DFT results

Formula & Space group & System & Theory & Remark & Result & measured \\
\hline
Cu$_3$In$_3$SiSe$_8$ & P-4 & - & r2SCAN+rVV10 & - & density 5.44 g/cm³; energy above competing phases 6 meV/atom; cohesive energy 3.64 eV/atom & - \\
SrSm3C & Pm-3m & - & DFT (PBEsol) & - & energy to lift an f electron into the empty bands, in the Hubbard-I limit 5.2 eV & - \\
YInSe2 & R-3m & - & r2SCAN+rVV10 & the crystal is unstable & energy to give off solid Se 1.04 eV per Se atom & - \\
NaBeAs & P4/nmm & - & HSE06 hybrid DFT & - & computed least direct gap 2.02 eV; density 3.43 g/cm³; energy above competing phases 16 meV/atom & NaBeAs (Ni2In type, P63/mmc): density = 3.16 g/cm³ (directly measured density) \\
AuIn & Cmcm & - & r2SCAN meta-GGA & - & formation energy -0.27 eV/atom & AuIn (phase not stated): formation enthalpy = -10.8 kcal/mol (298.15 K) \\
Li$_3$GdRh$_5$B & P2/m & - & r2SCAN meta-GGA & - & density 8.46 g/cm³; cohesive energy 4.51 eV/atom; states at Fermi level 0.48 per eV per atom & - \\
LiLa$_2$MoO$_6$ & P2$_1$/c & - & r2SCAN meta-GGA & the magnetic order is undecided & largest atomic moment 0.48 μB; magnetisation 0.09 T; lead of parallel spins over the best other order 1 meV per magnetic atom & - \\
RbAlTi$_2$O$_6$ & Immm & - & r2SCAN+rVV10 & - & net magnetic moment 0.00 μB/atom & - \\
V$_2$SiC & P6$_3$/mmc & - & r2SCAN meta-GGA & - & volume 11.2 Å³/atom & - \\
RhZrNb2Se6 & P6322 & - & r2SCAN meta-GGA & - & volume 20.7 Å³/atom & - \\
LaCoAl3 & I4mm & - & r2SCAN meta-GGA & - & bulk modulus 80 GPa & - \\
scandium chromite & R3c & - & r2SCAN meta-GGA & - & net magnetic moment 0.00 μB/atom & - \\
Li$_2$Ni$_2$TeO$_6$ & Cm & - & r2SCAN+U & - & computed least direct gap 3.08 eV & - \\
cubic Eu1 O3 Ta1 & Pm$\bar{3}$m & - & r2SCAN meta-GGA & - & computed band gap 0.00 eV & - \\
MgTa$_3$H$_5$ & Cm & compare: mixture & PBEsol against the same mixture & - & energy in PBEsol above the mixture of its competing phases -7 meV per atom & - \\
Ca2FeNbO6 & R3 & - & r2SCAN+U & - & formation energy -2.92 eV/atom & - \\